{"compound": "monoclinic hafnia", "space_group": "No. 14", "system": "hydrogen–scandium defect pair (H_i–Sc_Hf), net spin 1 μB at charge -1 and 0 μB at charge -2", "method": "DD-r²SCAN", "remark": "one charge is never the lowest (negative U); the pair isn't bound at some charges; one vibration describes it poorly; the carrier changes its orbital on the way; from an extrapolated curve; such barriers missed their lab check, and real ones can be far lower", "classical electron trapping barrier from configuration-coordinate potential energy curves, defect charge -1 before capture [eV]": 0.06}
{"compound": "amorphous In-Ga-Zn oxide (In:Ga:Zn = 3:1:2)", "system": "O atom (bonded to 1 In, 1 Ga and 2 Zn at 1.85 to 2.54 Å), defect-free, quenched sample 7", "method": "LAK on r²SCAN geometries", "remark": "such values missed their lab check; a learned potential made the glass", "electric quadrupole coupling constant C_Q of the O-17 nucleus [MHz]": 3.41}
{"compound": "a-SiCN:H with 39 at.% H (modeled as Si36N22C28H54)", "system": "reaction Si-N + H2S → Si-SH + H-N of one molecule with one Si-N bond, at one 1.71 Å bond picked for a low transition state, with the attacked Si bonded to 4 N, and the leaving N to 1 H and 2 Si at angles of 112° and 127° to the bond, before the molecule comes", "method": "r²SCAN+rVV10", "remark": "the glass is a bond-switching model", "Bader charge on Si at the site of attack [e]": 3.08, "q_Bader(leaving N) [e]": -2.01}
{"compound": "dissociation of adsorbed AlI3 into adsorbed AlI2 and an adsorbed I atom on Al-terminated γ-TiAl(110)", "method": "RPBE//rev-vdW-DF2", "remark": "it probably has a faster way to split; no saddle was found on the path; a reactant or product has no intact minimum", "E_max(proposed path) − E(gas-phase reactant) [eV]": -1.31}
{"compound": "wurtzite Al0.83Sc0.17N with La on 12.5% of the cation sites", "system": "stress-free, one quasi-random Al34Sc8La6N48 cell, single domain", "method": "DFT-PBEsol", "remark": "not checked against measurements", "33 component of the piezoelectric stress tensor e [C/m²]": 2.19, "31 component of the piezoelectric stress tensor e [C/m²]": -0.69, "15 component of the piezoelectric stress tensor e [C/m²]": -0.50, "e31,f [C/m²]": -1.83}
{"compound": "gaseous PHCl⁻", "system": "singlet, anion of: chlorohydridophosphorus", "method": "ωB97X-D3(BJ)", "E_ZPE [eV]": 0.224}
{"compound": "formation of SiHCH3* and H* from adsorbed SiH2CH3 on (010)-oriented ScSi with Sc/Si surface termination (Miller indices for c < a < b)", "method": "harmonic transition-state theory on rev-vdW-DF2", "remark": "this method missed its lab check on barriers; the program warned about an electronic state", "log10 of the forward rate coefficient in s⁻¹ at 200 °C": 10.3, "log10 of the forward rate coefficient in s⁻¹ at 300 °C": 10.6, "log10 of the forward rate coefficient in s⁻¹ at 400 °C": 10.9, "log10 of the reverse reaction rate per site in s⁻¹ at unit coverages and 300 °C": 9.6}
{"compound": "gaseous CuH(acac)", "system": "name: (acetylacetonato)hydridocopper", "method": "r²SCAN-D4//ωB97X-D3(BJ)", "remark": "not checked against measurements", "vertical ionization energy [eV]": 8.67, "adiabatic ionization energy (rearranged cation) [eV]": 6.99}
{"compound": "the gas-phase dissociative ionization e⁻ + Si(vinyl)F3 → Si(vinyl)F2⁺ + F + 2 e⁻", "method": "r²SCAN-D4//ωB97X-D3(BJ)", "remark": "not checked against measurements", "0 K thermochemical limit for the reaction [eV]": 14.40}
{"compound": "CH3C(O)CHC(CH2)O ligand loss from adsorbed Ni(CH3C(O)CHC(CH2)O)(acac) giving surface-bound Ni(acac) and CH3C(O)CHC(CH2)O species on NiSi(111) (Ni/Si-terminated)", "system": "acac: acetylacetonate", "method": "harmonic transition-state theory on r²SCAN+rVV10//rev-vdW-DF2", "remark": "the same calculation in rev-vdW-DF2 missed its lab check on barriers; the surface itself rearranges; close to its periodic image, so may depend on the cell's size; the barrier may be too low, as DFT didn't follow the whole path", "log10 of the reverse reaction rate per site in s⁻¹ at unit coverages and 300 °C": -1.5}
{"compound": "bare tungsten(110)", "system": "reaction Hf(NMe2)4 → Hf(NMe2)3* + NMe2* (Hf(NMe2)4 = tetrakis(dimethylamido)hafnium) at a full inhibitor layer of benzaldehyde (bound by benzaldehyde → C7H5O* + ½ H2; 2.0 per nm²), 1.48 nm² cell, gas at 10 Pa", "method": "transition-state theory on optB88-vdW//r²SCAN+rVV10", "remark": "not checked against measurements; from a constrained structure, not a true saddle; the inhibitors move aside, over an unknown barrier; with estimated vibrations", "common logarithm of the net per-site reaction rate in s⁻¹ at 150 °C, competition from other reactions ignored": -8.7, "common logarithm of the net per-site reaction rate in s⁻¹ at 250 °C, competition from other reactions ignored": -8.4, "common logarithm of the net per-site reaction rate in s⁻¹ at 350 °C, competition from other reactions ignored": -8.1}
{"compound": "bare copper(111)", "system": "reaction Ru(dmbd)(CO)3 → Ru(dmbd)(CO)2* + CO* (Ru(dmbd)(CO)3 = tricarbonyl(2,3-dimethylbutadiene)ruthenium) at a full inhibitor layer of 3-hexyne (bound by hexyne → C6H9* + ½ H2; 2.7 per nm²), 1.48 nm² cell, gas at 10 Pa", "method": "transition-state theory on r²SCAN+rVV10", "remark": "not checked against measurements; the product can fall back, so it assumes a further step that takes 1 s; with estimated vibrations", "common logarithm of the net per-site reaction rate in s⁻¹ at 150 °C, competition from other reactions ignored": -20.0, "common logarithm of the net per-site reaction rate in s⁻¹ at 250 °C, competition from other reactions ignored": -19.1, "common logarithm of the net per-site reaction rate in s⁻¹ at 350 °C, competition from other reactions ignored": -18.7}